Simulation summary

| Formula | Symmetry | System | experimental value | Theory | Remark | Result |
|---|---|---|---|---|---|---|
| HfSe<sub>6</sub>SnZr | - | neutral hafnium on the zirconium site in a sheet, 36 atoms per supercell | - | HSE06@PBE | - | VBM depth below vacuum 6.19 eV |
| CdLi<sub>4</sub>P<sub>2</sub> | No. 166 | - | - | BLYP | - | elastic stiffness c13 8.24 GPa; elastic stiffness c33 87.07 GPa; elastic stiffness c44 8.68 GPa; polycrystalline Poisson's ratio ν (Hill average) 0.251 |
| gallium(III) nitride | - | (10-10)-oriented surface, 5.6 Å thick | bulk GaN (hexagonal, P63mc): band gap = 3.4 eV | PBE0@PBE | - | calculated bandgap energy 3.62 eV |
| HfSeTe | No. 187 | tungsten-for-hafnium substitution (next to 6 Se), 1 of 8 replaced | - | PET-OMAD-S (machine-learned potential) | doubtful: it includes the strain energy of another functional's geometry | substitution energy 3.14 eV |
| MgCdIn4S8 | F-43m | - | - | r2SCAN | - | formation enthalpy -0.93 eV atom⁻¹ |
| Al<sub>2</sub>Ni | No. 71 | (001)-oriented surface, 4.0 Å thick | - | PBE | - | γ<sub>surf</sub> 1.52 J/m^2 |
| Cs<sub>2</sub>FH | No. 166 | (11-20)-oriented surface, 8.6 Å thick | - | PBEsol | - | conduction band minimum below the vacuum level 0.67 eV |
| potassium hexachloromolybdate(IV) | No. 225 | (111)-oriented surface, 22.5 Å thick | - | revPBE | - | net magnetic moment μ 0.22 μ_B/atom |
| HfO<sub>6</sub>SnSr<sub>2</sub> | No. 87 | (100)-oriented surface, 5.8 Å thick | - | r2SCAN | - | calculated lowest direct bandgap 3.673 eV |
| Al<sub>4</sub>Ni<sub>3</sub> | No. 12 | (001)-oriented surface, 13.6 Å thick | - | PBE | doubtful: it includes the strain energy of another functional's geometry | γ<sub>surf</sub> 1.39 J/m^2 |
| L12-ordered Fe<sub>3</sub>Pt | - | - | - | PBE | doubtful | average Fermi velocity 3.011 10⁵ m/s |
| PdSe2 | Pa-3 | Sb substituting for Se, 12.5% Sb | - | PBEsol | - | unit-cell parameter a 6.195 angstrom; average distance from the impurity site to the 4 nearest atoms 2.614 angstrom; ΔV<sub>atom</sub>/V<sub>atom</sub> 2.151 % |
| CGe<sub>3</sub> | No. 187 | - | - | PET-OMat-S (machine-learned potential) | - | elastic stiffness c44 38.09 GPa; polycrystalline Poisson's ratio ν (Hill average) 0.222; longitudinal sound speed in the polycrystalline material 4.699 km/s; transverse sound velocity v<sub>t</sub> of the polycrystalline aggregate 2.811 km/s; θ<sub>D</sub>^el 352.4 K |
| rhombohedral antimony triiodide | - | - | formation enthalpy = -100.4 kJ/mol, or -0.2601 eV/atom (hexagonal, 298 K) | LDA | doubtful: it includes the strain energy of another functional's geometry | formation enthalpy -0.70 eV atom⁻¹ |
| Ge<sub>2</sub>O<sub>6</sub>Ti | No. 5 | (001)-oriented surface, 5.8 Å thick | - | LDA | - | conduction band minimum below the vacuum level 4.60 eV |
| Al<sub>6</sub>As<sub>4</sub>PSb | No. 8 | (010)-oriented surface, 6.1 Å thick | - | LDA | doubtful: it includes the strain energy of another functional's geometry | γ<sub>surf</sub> 0.97 J/m^2 |
| HfSSe<sub>7</sub>Zr<sub>3</sub> | No. 5 | - | - | r2SCAN | - | formation enthalpy -1.47 eV atom⁻¹ |
| MgCd4STe4 | Cm | - | - | r2SCAN | - | CBM effective mass 0.13 m_e |
| AlInPSb | No. 160 | (11-20)-oriented surface, 8.5 Å thick | - | PET-OMat-S (machine-learned potential) | - | γ<sub>surf</sub> 0.52 J/m^2 |
| Pt<sub>2</sub>Se<sub>6</sub>Ti | No. 164 | - | - | optB88-vdW | - | density of states within about 0.4 eV of the Fermi energy 0.289 states/eV per atom |
| Hf4AlGa | I422 | - | - | RPBE | doubtful: it includes the strain energy of another functional's geometry | ΔE<sub>mix</sub> vs. I4/mcm Hf<sub>2</sub>Ga and I4/mcm Hf<sub>2</sub>Al -0.564 meV atom⁻¹ |
| HfS<sub>2</sub>Se<sub>4</sub>Zr<sub>2</sub> | No. 156 | arsenic-for-selenium substitution (site 3 of 4), 1 of 16 replaced | - | PBE+D3(BJ) | - | calculated ε(lowest unoccupied) − ε(highest occupied) 0.000 eV |
| MoS<sub>4</sub>W | No. 59 | nanosheet, 1L | - | HSE06@PBE | - | conduction band minimum below the vacuum level 3.62 eV |
| SnSi5C6 | P3m1 | P substituting for C (site 6 of 6), 1 in 24 | - | r2SCAN+D3(BJ) | doubtful: it includes the strain energy of another functional's geometry | substitution energy 3.41 eV |
| silicon carbide | No. 139 | boron-for-carbon substitution, doped at 1 in 16, biaxially strained by +2% in the (001) plane | - | PBEsol | - | substitution energy 0.87 eV |
| Ge3Si3N8 | R3 | neutral Si-on-Ge antisite, 28-atom cell, from the pure elements | - | LAK | doubtful: it includes the strain energy of another functional's geometry | energy of formation -2.78 eV |
| molybdenum diselenide | No. 194 | phosphorus-for-selenium substitution, 25% P doping, -3% biaxial strain in the (0001) plane | - | LAK | - | calculated ε(lowest unoccupied) − ε(highest occupied) 0.000 eV |
| gray antimony (Sb) | - | (11-20)-oriented surface, 10.9 Å thick | - | PBEsol | doubtful: it includes the strain energy of another functional's geometry | γ<sub>surf</sub> 0.48 J/m^2 |
| NiSeTe | No. 156 | sulfur-for-tellurium substitution, 1 of 9 replaced | - | PBEsol | - | unit-cell parameter a 3.667 angstrom; cell parameter along the c axis 4.910 angstrom; average distance from the impurity site to the 3 nearest atoms 2.244 angstrom; ΔV<sub>atom</sub>/V<sub>atom</sub> -1.327 % |
| LaP<sub>2</sub>Ru<sub>2</sub> | No. 139 | (101)-oriented surface, 7.5 Å thick | - | PBEsol | - | density of states within about 0.2 eV of the Fermi energy 0.763 states/eV per atom |
| BCaGeP | - | (100) thin film, thickness ≈ 8 Å, indices referred to the ordered cell, Si substituted for the outermost Ge | - | PBEsol | - | mean nearest-neighbour (NN) spacing 2.176 angstrom; thickness d from the bottommost to the topmost atom 6.380 angstrom; nearest-neighbour separation between a substitutional atom and the host film 2.141 angstrom |
| In2PAs | R3m | (11-20) surface, 8.6 Å film | - | PBE | - | γ<sub>surf</sub> 0.49 J/m^2 |